DFT results

When the (100) face of tetragonal hafnia (thickness t = 12.4 Å) is calculated with GGA-PBEsol, the electron affinity is 1.85 eV. Measurements on HfO2 (phase not stated) find an electron affinity of 2.7 eV.
When a two-dimensional structure of CdI2-type platinum diselenide (2-layer slab) is calculated with DFT-LDA, the electron affinity is 4.94 eV.